First-principles data

HSE predicts that nickel ad-atom on a free-standing InSe sheet one layer thick (remark: the same atoms are lower as another defect; not checked against measurements) has a binding energy of the free neutral atom to the sheet (positive if bound) of 1.44 eV.
harmonic transition-state theory on r2SCAN+rVV10//rev-vdW-DF2 gives SiH2N(CH3)2(ads) → N(CH3)2(ads) + SiH2(ads) on C49-TiSi2(021) (Si termination, a < c < b) (remark: the same calculation in rev-vdW-DF2 missed its lab check on barriers; no saddle was found on the path) a log₁₀ of the forward rate constant kf (s⁻¹) at 200 °C of 11.5, a log₁₀ of the forward rate constant kf (s⁻¹) at 300 °C of 12.1, a log₁₀ of the forward rate constant kf (s⁻¹) at 400 °C of 12.6 and a log10 of the reverse reaction rate per site in s⁻¹ at unit coverages and 300 °C of 8.2.
transition-state theory on r2SCAN+rVV10 gives the reaction P=O + NH3 → P(NH2)-OH of one molecule with one P=O bond in phosphosilicate glass (P/Si molar ratio 0.125, simulated as Si32P4O74) (at one 1.45 Å bond picked as typical, with the attacked P bonded to 4 O, and the double bond's O to 1 P) (remark: not checked against measurements; the glass is a bond-switching model; no tunnelling or back reaction) a decadic logarithm of the kinetic prefactor in s⁻¹ with the zero-point vibrational term at 900 °C of 10.9.
RPBE//rev-vdW-DF2 gives HCl* → Cl* + H* on Co(0001) (remark: the path may rise further; only an estimate, as no saddle converged; the reactant is unbound in this method, so this means little) an activation energy (Ea) relative to the adsorbed reactant state of 0.21 eV.
r2SCAN-D4//ωB97X-D3(BJ) predicts that the gas-phase dissociative ionization e⁻ + AlH2Me → AlH2⁺ + CH3 + 2 e⁻ (remark: not checked against measurements) has a thermochemical reaction threshold ΔE(0 K) of 10.51 eV.
DD-PBE0 on HSE06 geometries predicts that the (C_O + N_O) complex in monoclinic HfO2 (space group #14) (charge 0, spin 1/2, on the O site with 4 Hf at a mean 2.20 Å and the O site with 3 Hf at a mean 2.08 Å, about C1 symmetry, nucleus: O with 3 Hf at 2.02 to 2.14 Å, 2.92 Å from the atom with the most spin) (remark: this charge is never the stable one; the sign means little, as η is near 1) has a CQ(¹⁷O) of -0.56 MHz.
transition-state theory on HSE06-D3(BJ)//r2SCAN+rVV10 predicts that MoCl5 adsorbed on a full inhibitor layer of HCOOH (bound by HCOOH + NH2* → CHO2* + NH3; 4.3 per nm²), less one molecule per cell, on NH2/NH-terminated amorphous Si3N4 (4.3 NH2/nm², 4.3 NH/nm²) (lateral cell area: 1.16 nm²) (remark: not checked against measurements; one patch of a glass that a learned potential made; the slab has a lower form; with estimated vibrations) has an Arrhenius activation energy of molecular desorption at 400 °C of 1.35 eV, a log10 of the molecular desorption rate constant in s⁻¹ at 250 °C of 4.6, a log10 of the molecular desorption rate constant in s⁻¹ at 400 °C of 7.5 and a log10 of the molecular desorption rate constant in s⁻¹ at 550 °C of 9.3.
PBE0-D3(BJ)//ωB97X-D3(BJ) predicts that F atom elimination from IrHF upon gas-phase electron capture to leave the IrH⁻ anion (remark: not checked against measurements; a ground state's spin is unsure) has a thermochemical reaction threshold ΔE(0 K) of 2.65 eV.